DFT results

r2SCAN predicts that HfMo2Si2C5 (R3m) has a ρ_calc of 6.496 g cm⁻³, an average nearest-neighbour interatomic distance of 1.959 angstrom, a lattice constant a of 3.207 angstrom, a unit-cell parameter c of 41.90 angstrom and an average Mo-site bond length (4 nearest neighbors) of 2.046 angstrom.
r2SCAN gives GeN (Pnnm, #58) a ρ_calc of 4.929 g cm⁻³, an average nearest-neighbour interatomic distance of 1.842 angstrom, a lattice constant a of 4.946 angstrom, a b-axis lattice constant of 7.706 angstrom, a unit-cell parameter c of 3.063 angstrom and an average Ge-site bond length (4 nearest neighbors) of 2.002 angstrom.
PBEsol predicts that CrPt5 (P-62m, #189) (remark: not the ground state) has a ρ_calc of 19.38 g cm⁻³, an average nearest-neighbour interatomic distance of 2.727 angstrom, a lattice constant a of 4.737 angstrom, a unit-cell parameter c of 4.529 angstrom and an average Pt-site bond length (12 nearest neighbors) of 2.749 angstrom.
r2SCAN predicts that Zn2GaAl2 (P2/m) has a ρ_calc of 5.108 g cm⁻³, an average nearest-neighbour interatomic distance of 2.748 angstrom, a lattice constant a of 3.847 angstrom, a b-axis lattice constant of 2.756 angstrom, a unit-cell parameter c of 8.035 angstrom and an interaxial angle β in the conventional cell of 103.8 deg.
r2SCAN gives Al5P2As2Sb (Imm2) a ρ_calc of 3.373 g cm⁻³, an average nearest-neighbour interatomic distance of 2.426 angstrom, a lattice constant a of 4.027 angstrom, a b-axis lattice constant of 20.19 angstrom, a unit-cell parameter c of 5.673 angstrom and an average Al-site bond length (4 nearest neighbors) of 2.468 angstrom.
r2SCAN gives Mg2NbCu3 (P4/mmm, #123) a ρ_calc of 6.139 g cm⁻³, an average nearest-neighbour interatomic distance of 2.704 angstrom, a lattice constant a of 2.915 angstrom, a unit-cell parameter c of 10.57 angstrom and an average Cu-site bond length (12 nearest neighbors) of 2.780 angstrom.
In experiments on BeTe (zincblende, F-43m), the density is 5.09 g/cm³ (calculated (X-ray) density). r²SCAN+D3(BJ) predicts that BeTe (R-3m) has a ρ_calc of 4.844 g cm⁻³, an average nearest-neighbour interatomic distance of 2.450 angstrom, a lattice constant a of 3.947 angstrom, a unit-cell parameter c of 20.82 angstrom and an average Be-site bond length (4 nearest neighbors) of 2.467 angstrom.
Experimentally, LaFeO3 (perovskite, Pnma) has a density of 6.631 g/cm³ (from unit-cell volume). r2SCAN gives cubic LaFeO3 a ρ_calc of 6.834 g cm⁻³, an average nearest-neighbour interatomic distance of 2.108 angstrom, a lattice constant a of 3.893 angstrom and an average La-site bond length (12 nearest neighbors) of 2.753 angstrom.
HSE06 gives CdSrBiAsO6 (R3, #146) a ρ_calc of 7.367 g cm⁻³, an average nearest-neighbour interatomic distance of 1.995 angstrom, a lattice constant a of 5.746 angstrom, a unit-cell parameter c of 13.71 angstrom and an average Cd-site bond length (9 nearest neighbors) of 2.665 angstrom.
r2SCAN gives K2CdCl2Br2 (I4/mmm, #139) a ρ_calc of 3.150 g cm⁻³, an average nearest-neighbour interatomic distance of 2.830 angstrom, a lattice constant a of 5.203 angstrom, a unit-cell parameter c of 16.41 angstrom and an average K-site bond length (9 nearest neighbors) of 3.530 angstrom.
r2SCAN gives NbCu2 (I4/mmm, #139) a ρ_calc of 8.888 g cm⁻³, an average nearest-neighbour interatomic distance of 2.568 angstrom, a lattice constant a of 2.734 angstrom, a unit-cell parameter c of 11.00 angstrom and an average Cu-site bond length (10 nearest neighbors) of 2.639 angstrom.
r2SCAN gives Al6P3AsSb2 (P3m1, #156) a ρ_calc of 3.348 g cm⁻³, an average nearest-neighbour interatomic distance of 2.436 angstrom, a lattice constant a of 4.056 angstrom, a unit-cell parameter c of 19.96 angstrom and an average Al-site bond length (4 nearest neighbors) of 2.491 angstrom.